LAK on r2SCAN geometries predicts that an In atom (bonded to 6 O; to 5 O without the defect; 3.56 Å from the defect) at an O vacancy holding one H (charge -1; as H on metal; the missing O was bonded to 3 In; nearest metals In at 1.9 Å, In at 2.2 Å, In at 2.4 Å, In at 2.5 Å and Ga at 3.6 Å) in amorphous 5:1:6 indium-gallium-zinc oxide (remark: such values missed their lab check, which had only other elements; a learned potential made the glass; it may ionize in a larger cell; metals trap two of the electrons, and in HSE06 such forms are almost never as stable as charge +1; includes a lasting rearrangement of the glass) has a quadrupole coupling C_Q of ¹¹⁵In of -123 MHz. RPBE predicts that In on a lattice site in α-titanium (remark: the same calculation in PBEsol missed its lab check) has a lowest principal value of the elastic dipole (positive if it expands the crystal) of 1.9 eV, a middle principal value of the elastic dipole (positive if it expands the crystal) of 1.9 eV and a highest principal value of the elastic dipole (positive if it expands the crystal) of 4.6 eV. rev-vdW-DF2 gives Co(CH3CH(CH2)CH3)Cl adsorbed on Al/Co-terminated CoAl(110) (remark: the program warned about an electronic state) a shortest bond from adsorbate Co to surface Al of 2.29 Å, a shortest bond from adsorbate Co to surface Co of 2.47 Å, a shortest bond from adsorbate C to surface Co of 2.09 Å, a shortest bond from adsorbate Cl to surface Co of 2.29 Å, a Co-C bond length within the adsorbate of 2.04 Å and a Co-H bond length within the adsorbate of 1.64 Å. CCSD(T)//ωB97X-D3(BJ) gives the gas-phase dissociative electron attachment e⁻ + IrHF → IrH⁻ + F (remark: not checked against measurements; a ground state's spin is unsure) a thermochemical threshold energy at 0 K of 2.49 eV. r2SCAN+rVV10 on rescaled rev-vdW-DF2 geometries predicts that a single iodine atom substituted into the tungsten lattice 4.6 Å beneath the (100) face (remark: the same calculation in rev-vdW-DF2 missed its lab check on pure metals) has a substitution energy (I taken from gaseous HI minus ½ H2, W returned to solid W) of 5.77 eV. r2SCAN+rVV10 predicts that the reaction SiH2Cl2(g) → SiHCl2* + H* (dissociative adsorption) at facing atoms of two dimer rows (bare Si and bare Si) on clean (001) surface of silicon with 2×1 periodicity (2.36 nm² supercell) (remark: a state with two lone dangling bonds may have a lower, spin-polarized form) has a length of the new Si-Si bond in the product of 2.32 Å and a length of the new H-Si bond in the product of 1.49 Å. DFT (PBEsol) gives Li/Al co-substituted wurtzite ZnO with cation-site fractions of 8.33% Li and 8.33% Al (cell and ions relaxed to zero stress, single Zn₄₀Li₄Al₄O₄₈ SQS cell) (remark: not checked against measurements) a lattice constant a of 3.210 Å and a lattice constant c of 5.164 Å. optB88-vdW//rev-vdW-DF2 gives HCHO adsorbed on Si/Ti-terminated C54-TiSi2(131) (axes a < b < c) (remark: the same calculation in rev-vdW-DF2 missed its lab check) an adsorption energy (negative if bound) of -2.35 eV and a formation energy (against CH4(g), H2O(g) and H2(g)) of -0.08 eV. r2SCAN+rVV10 gives a surface N atom (bonded to 2 H and Si, and to Ga of the adsorbate; donating an H bond to N; level with the adsorbate-free surface's top heavy atom) beside the adsorbed product of the step N-GaEt2* + NH3 → N-GaEt(NH2)* + C2H6 (earlier: GaEt3 binds at N-H and loses Et as C2H6) on NH₂- and NH-covered beta-phase Si₃N₄(0001) (6.0 and 6.0 per nm², respectively) (coverage 0.67 × 10¹⁴ cm⁻²) (remark: the product may have lower forms) a shortest bond length N-H of 1.02 Å, a longest bond length N-H of 1.03 Å, a bond length N-Si of 1.78 Å, a bond length N-Ga (to the adsorbate) of 2.07 Å and a hydrogen-bond length from H to its acceptor (donated to N) of 1.98 Å. ωB97X-D3(BJ) predicts that the first-order saddle point on the gas-phase protolysis pathway from InF₃ + HCOOH to In(HCOO)F₂ + HF (on the singlet potential energy surface) has a In-F distance (breaking bond) of 2.30 Å, a In-F Mayer bond order (breaking bond) of 0.27, a H-O distance (breaking bond) of 1.66 Å, a H-O Mayer bond order (breaking bond) of 0.07, a In-O distance (forming bond) of 2.12 Å and a In-O Mayer bond order (forming bond) of 0.81. r2SCAN meta-GGA gives amorphous In₂O₃ with one O atom replaced by F (q = +1, fluoride, d(F–In) = 2.17 Å, 2.26 Å, 2.28 Å) (remark: a learned potential made the glass) a highest harmonic wavenumber of the defect's atoms, with the host held of 392 cm-1 and a Bader charge of that F of -0.80 e. optB88-vdW//rev-vdW-DF2 gives the cyclo-CH₂CH₂CH₂CH₂CH₂CH₂ adsorption structure on Rh(111) (remark: the same calculation in rev-vdW-DF2 missed its lab check on binding energies) a harmonic free energy of adsorption at 10 Pa (200 °C) of 0.24 eV, a harmonic free energy of adsorption at 10 Pa (300 °C) of 0.46 eV and a harmonic free energy of adsorption at 10 Pa (400 °C) of 0.69 eV. r2SCAN+rVV10//rev-vdW-DF2 predicts that SiI₃OCH(CH₂N(CH₃)₂)(CH₃)_ad → SiI₂OCH(CH₂N(CH₃)₂)(CH₃)_ad + I_ad on NiSi₂(111) (Si termination) (remark: the same calculation in rev-vdW-DF2 missed its lab check) has an activation barrier from the adsorbed reactant of 0.40 eV and an energy of the transition state relative to the gas-phase reactant of -1.07 eV. r2SCAN+rVV10 predicts that a surface O atom (bonded to H and Al, and to Si of the adsorbate; 0.1 Å below the adsorbate-free surface's top heavy atom) beside intact adsorbed SiMeCl3 on non-crystalline Al₂O₃ carrying 7.2 OH per nm² of surface (coverage 0.90 × 10¹⁴ cm⁻²) (remark: one small patch, and a learned potential made the glass; the surface is metastable, as it has a lower form; at best metastable, as a reacted form is lower; a bond of the surface opens) has a bond length O-H of 0.98 Å, a bond length O-Al of 1.88 Å and a bond length O-Si (to the adsorbate) of 1.73 Å. DFT (PBEsol) predicts that Fe on Ag's site in Ag (Fm-3m) (remark: this method missed its lab check) has a change in formation energy at a hydrostatic volume change of -1.5% of -44 meV, a change in formation energy at a hydrostatic volume change of +1.5% of 41 meV, a change in formation energy at -2% biaxial strain in the (111) plane of -69 meV, a change in formation energy at +2% biaxial strain in the (111) plane of 62 meV, a change in formation energy at -1% strain under uniaxial stress along [100] of -5 meV and a change in formation energy at +1% strain under uniaxial stress along [100] of 4 meV. r2SCAN+rVV10 predicts that a Cl atom (in Cl4Mo; bonded to Mo; one of 2 alike) of reacted MoCl5 (split into Cl4Mo (on Mo and O) and Cl (on Mo)) on Mo(110), with half a layer of O in threefold hollows (2×1) (coverage 0.89 per nm²) (remark: other products may be lower) has a bond length Cl-Mo of 2.28 Å and a height above the adsorbate-free surface's top heavy atom of 3.2 Å. LAK ΔSCF on r2SCAN geometries gives a Ta atom (bonded to 1 O at 2.11 Å, 5 N at 2.21 to 2.33 Å and 1 Ta at 2.73 Å; in the electrode's outer plane) in a stack of amorphous Al2O3 between TaN(001) electrodes with 4.8 more O per nm² (remark: atoms' shifts narrowly missed their lab check; one small model of the interface; the stack has a lower, rebuilt form) a difference of the Ta 4f binding energy from that of gaseous TaF5 (the solid's counted from the Fermi level, and the gas's from the vacuum level) of -11.84 eV and a core-level Ta 4f binding-energy shift (relative to the mean line inside the electrode) of -0.19 eV. RPBE//r2SCAN+rVV10 predicts that the initially clean (101̄0) surface of AlN after 4.3 N per nm² have each been replaced by 3 Cl (0.93 nm² supercell) (remark: a rebuilt layer, which a real surface needn't reach) has a shift of the vacuum level from the unmodified surface (against the potential deep in the slab) of 1.96 eV. RPBE on rescaled rev-vdW-DF2 geometries gives Al substituting for one Ni atom at a depth of 4.3 Å in Al-terminated NiAl(100) (remark: the same calculation in rev-vdW-DF2 missed its lab check on pure metals; the clean slab may be magnetic) a substitution energy (Al taken from solid Al, Ni returned to ferromagnetic solid Ni) of 1.64 eV. r2SCAN-D4//ωB97X-D3(BJ) gives the O⁻ + ZrH₂⁺ ion-pair channel of gas-phase Zr(O)H₂ under electron impact (remark: not checked against measurements) a thermochemical threshold energy at 0 K of 13.52 eV. ωB97M-V//ωB97X-D3(BJ) gives the gas-phase dissociation TaCl3(OH)⁻ → TaCl2(OH) + Cl⁻ (remark: not checked against measurements; spin-contaminated; a ground state's spin is unsure) a dissociation energy at 0 K of 2.28 eV. ωB97M-V//ωB97X-D3(BJ) predicts that the gas-phase DEA reaction GeCl₂(OH) + e⁻ → GeCl(OH)⁻ + Cl (remark: not checked against measurements) has a thermochemical threshold energy at 0 K of 1.02 eV. r2SCAN meta-GGA gives interstitial Cl in Zr2Si (I4/mcm) (remark: not checked against measurements) a formation energy relative to that of Cl's most stable site (extreme Zr-rich limit, where a native defect costs no energy) of 4.16 eV, a formation energy relative to that of Cl's most stable site (extreme Si-rich limit, where a native defect costs no energy) of 0.77 eV and a formation energy relative to that of Cl's most stable site (chemical potentials midway between their two extremes) of 2.16 eV. HSE06-D3(BJ)//r2SCAN+rVV10 predicts that the reaction O-H* + SiH3(NSi2H6) → O-SiH3* + disilazane on model SiOCH: methylated a-SiO₂, 2.8 Si-CH₃ nm⁻², 1.4 OH nm⁻² (surface cell area 1.45 nm²) (remark: r2SCAN+rVV10 missed its lab check on barriers; one patch of a glass that a learned potential made; the slab may have a lower form) has an activation barrier (from the adsorbed state) of 1.04 eV and a transition-state energy (relative to the separated reactants) of 0.31 eV.